* W2VMoC4 [R3m, no. 160], in the Ti2VMoC4 lattice: r²SCAN average nearest-neighbour interatomic distance 2.130 Å, average W-site bond length (6 nearest neighbors) 2.157 Å
* AgIr7 [P4/mmm, no. 123], -1.5% biaxial strain parallel to (110), zero out-of-plane strain: r²SCAN average nearest-neighbour interatomic distance 2.661 Å, shortest center-to-vertex distance in the Ir coordination polyhedron 2.630 Å, d_max from Ir to its first coordination shell 2.847 Å
* zinc-blende CdTe [F-43m], +4.5% shear strain between [001] and [110]: HSE06 average nearest-neighbour interatomic distance 2.829 Å, shortest center-to-vertex distance in the Te coordination polyhedron 2.829 Å, d_max from Te to its first coordination shell 2.857 Å
* hafnon (hafnium silicate), +1.5% shear, axes [110] and [001]: r²SCAN average nearest-neighbour interatomic distance 1.702 Å, shortest center-to-vertex distance in the O coordination polyhedron 1.621 Å, d_max from O to its first coordination shell 1.626 Å
* Al7P2AsSb4 [R3m, no. 160], in the Ga7P2AsSb4 lattice: r²SCAN average nearest-neighbour interatomic distance 2.489 Å, average Al-site bond length (4 nearest neighbors) 2.551 Å
* InAlBAs3 [Pmn21, no. 31], in the InAlBP3 lattice: r²SCAN average nearest-neighbour interatomic distance 2.205 Å, first-shell ⟨d⟩ at the As site 2.234 Å
* ZnSe (zinc selenide), +5.4% shear, axes [110] and [001]: r²SCAN average nearest-neighbour interatomic distance 2.434 Å, shortest center-to-vertex distance in the Zn coordination polyhedron 2.434 Å, d_max from Zn to its first coordination shell 2.475 Å
* InTaO4 [Cmmm], +1.5% shear strain between [010] and [100]: r²SCAN average nearest-neighbour interatomic distance 2.004 Å, shortest center-to-vertex distance in the In coordination polyhedron 2.119 Å, d_max from In to its first coordination shell 2.224 Å
* SrRh2Sn2 [I4/mmm, no. 139], in the SrAg2Sn2 lattice: r²SCAN average nearest-neighbour interatomic distance 2.872 Å, average Rh-site bond length (4 nearest neighbors) 2.660 Å
* Ga3PAsBi [Imm2, no. 44], in the Ga3PAsSb lattice: r²SCAN average nearest-neighbour interatomic distance 2.454 Å, average Bi-site bond length (4 nearest neighbors) 2.634 Å
* RuPSe [P21/c, no. 14], in the RuAsSe lattice: r²SCAN average nearest-neighbour interatomic distance 2.456 Å, average P-site bond length (4 nearest neighbors) 2.459 Å
* TiSi2-type RuAl2, -3% biaxial strain parallel to (001), zero out-of-plane strain: r²SCAN average nearest-neighbour interatomic distance 2.552 Å, shortest center-to-vertex distance in the Ru coordination polyhedron 2.552 Å, d_max from Ru to its first coordination shell 2.633 Å
* GaAl3P2Sb2 [R3m, no. 160], +2.4% shear, axes [11-20] and [1-100]: r²SCAN average nearest-neighbour interatomic distance 2.461 Å, shortest center-to-vertex distance in the P coordination polyhedron 2.368 Å, d_max from P to its first coordination shell 2.499 Å
* Mg6CdO7 [I4/mmm, no. 139], in the Mg6ZnO7 lattice: r²SCAN average nearest-neighbour interatomic distance 2.038 Å, average Cd-site bond length (6 nearest neighbors) 2.174 Å
* δ-tungsten mononitride, +1.5% shear, axes [0001] and [1-100]: r²SCAN average nearest-neighbour interatomic distance 2.175 Å, shortest center-to-vertex distance in the N coordination polyhedron 2.175 Å, d_max from N to its first coordination shell 2.208 Å
* Mo2Ru3Ni [P-6m2], +2.25% shear strain between [11-20] and [1-100]: PBEsol average nearest-neighbour interatomic distance 2.609 Å, shortest center-to-vertex distance in the Ru coordination polyhedron 2.560 Å, d_max from Ru to its first coordination shell 2.747 Å